DFT results

## Sn5Te6 [C2/m]
r²SCAN+rVV10 results
B_0: 39 GPa

## Cd3Pd(H2PO3)8·4H2O [P1]
r²SCAN+rVV10 results
B_0: 38 GPa